formula  space group  system  functional  result
alpha-zinc pyrovanadate  -  uniaxial strain ε = -1.5% along [001]  PBEsol  energy relative to the unstrained structure 1.024 meV/atom; uniaxial tensile stress (negative in compression) -1.630 GPa
MgAl2O4 spinel  Fd-3m  -1% biaxial strain in the (110) plane  r2SCAN  energy relative to the unstrained structure 2.712 meV/atom; mean biaxial stress (tension positive) -4.324 GPa
SrZrN2  R-3m  +2.4% biaxial strain in the (0001) plane  MACE-MPA-0 (machine-learned potential)  energy relative to the unstrained structure 17.52 meV/atom; mean biaxial stress (tension positive) 7.553 GPa
orthorhombic SrCuO2  -  +2.4% [010]/[001] shear strain  PET-OMat-S (machine-learned potential)  energy relative to the unstrained structure 1.807 meV/atom; σ_shear 1.635 GPa